{"formula": "Cu9AuSn2", "sg": "P4/mmm, No. 123", "case": "lattice parameters set to Pd9AuSn2 values", "xc": "GGA-PBEsol", "bulk modulus [GPa]": 55}
{"formula": "MgNbOsAl", "sg": "F-43m, No. 216", "xc": "r²SCAN", "bulk modulus [GPa]": 184}
{"formula": "TiIrGe", "sg": "P-6m2", "xc": "HSE", "bulk modulus [GPa]": 220}
{"formula": "Sr3BiO6", "sg": "R-3, No. 148", "xc": "MACE-MPA-0 (machine-learned potential)", "bulk modulus [GPa]": 68}
{"formula": "NbCr3Al2C2", "sg": "P3m1, No. 156", "xc": "r²SCAN", "bulk modulus [GPa]": 194}
{"formula": "LaHAt2", "sg": "R3m, No. 160", "xc": "rev-vdW-DF2", "bulk modulus [GPa]": 23}
{"formula": "Cu7Au", "sg": "P-6m2", "xc": "SevenNet-l3i5 (machine-learned potential)", "bulk modulus [GPa]": 155}
{"formula": "MnFe3B4", "sg": "Pmm2, No. 25", "xc": "r²SCAN", "remark": "doubtful", "bulk modulus [GPa]": 242}